Simulation summary

At the MACE-MPA-0 (machine-learned potential) level, monoclinic La2In2Zn2TeSe5 in Pm shows a mean atomic volume of 32.2 A^3/atom.

According to r2SCAN meta-GGA, Rh2CoAl in P3m1 has a mean atomic volume of 13.0 A^3/atom.